Computed values

| Compound | Symmetry | Case | lab value | Functional | Calculated band gap [eV] |
|---|---|---|---|---|---|
| triclinic C$_{5}$H$_{6}$N$_{2}$O$_{5}$ | #2 | under biaxial strain of +1.2% in the (001) plane | - | LDA | 2.53 |
| cubic hafnium rhodium boride (HfRh$_{3}$B) | #221 | - | - | HSE06 | 0.00 |
| rhombohedral yttrium nickel tantalum oxide (YNi$_{2}$TaO$_{6}$) | #146 | - | - | HSE06 | 4.68 |
| trigonal Ga$_{5}$InP$_{2}$Sb$_{4}$ | #156 | pressure: 2 GPa | - | PBEsol | 0.00 |
| monoclinic Hg$_{2}$Mg$_{2}$Se$_{3}$S | #6 | - | - | HSE06 | 1.52 |
| 4H-SiC | - | - | band gap 3.28 eV (4H, 300 K) | DD-r2SCANH | 3.45 |
| SmAg2Ge2 | I4/mmm | - | - | PBEsol+U+SOC | 0.00 |
| orthorhombic Co-Ti-Al compound Co$_{2}$Ti$_{3}$Al$_{3}$ | #47 | cell parameters taken from Co$_{2}$Cu$_{3}$Al$_{3}$ | - | HSE06 | 0.00 |
| tetragonal silver aluminum sulfide (AgAl$_{2}$S$_{4}$) | #111 | - | - | optB88-vdW | 0.00 |
| trigonal NbHf$_{4}$S$_{8}$Te$_{2}$ | #156 | [11$\bar{2}$0] axis strained uniaxially by +2% | - | PBEsol+DMFT | 0.00 |
| Cs2TlCl5 | I4mm | +0.75% uniaxial strain along [110] | - | r2SCAN0 | 4.49 |
| triclinic Mn$_{2}$Cd$_{2}$SSe$_{3}$ | #1 | +2.4% [001] uniaxial strain, lateral dimensions fixed | - | HSE06 | 2.28 |
| CrOCl | - | sheet, +1% uniaxial strain in its plane, at right angles to a shortest lattice vector | - | HSE06 | 3.42 |
| tetragonal Ta-Re compound Ta$_{4}$Re | #87 | - | - | LDA (VWN) | 0.00 |
| tetragonal POF | #92 | - | - | PBEsol | 2.37 |
| Ga4SnSb2Te | Fmm2 | I-42m order | - | B1WC | 0.62 |
| orthorhombic ordered Al$_{0.5}$In$_{0.5}$ | #51 | - | - | HSE06 | 0.00 |
| NiPtAl2 | P4/mmm | - | - | rSCAN | 0.00 |
| PbAt2 | P63mc | - | - | GAM | 1.54 |
| monoclinic Ag$_{4}$Y$_{4}$Se$_{3}$STe$_{4}$ | #6 | under +5.4% shear between [001] and [010] | - | HSE06 | 2.14 |
| orthorhombic HgGeSe | #31 | - | - | HSE06 | 0.00 |
| InGaAl₅P₇ | No. 160 | - | - | r2SCAN+rVV10 | 1.39 |
| SnSTe | P2/m | - | - | LDA | 0.00 |
| YWN3 | C2/c | - | - | HSE06 | 3.35 |
| thortveitite-type Mg2As2O7 | C2/m | +2% uniaxial strain along [010], other dimensions held | - | PBEsol0 | 5.92 |
| Fe4TiSi3 | P4/mmm | - | - | TPSS | 0.00 |
| orthorhombic cadmium cobalt fluoride (CdCoF$_{5}$) | #71 | under +2.4% shear between [010] and [001] | - | HSE06 | 3.46 |
| SrS | Pm-3m | at 4.5 GPa | SrS (rock salt, Fm-3m) at ambient pressure: band gap 4.3 eV (indirect) | r²SCAN | 2.05 |
| tetragonal Cd$_{2}$SeO | #115 | - | - | PBEsol+U | 0.00 |
| tetragonal Rb$_{2}$SCl$_{4}$Br$_{2}$ | #139 | - | - | RS-DDH | 3.32 |
| tetragonal BaLi$_{2}$SiO$_{4}$ | #121 | - | - | evGW@r2SCAN | 7.83 |
| Cu2GeTe3 | Imm2 | - | - | PBEsol | 0.00 |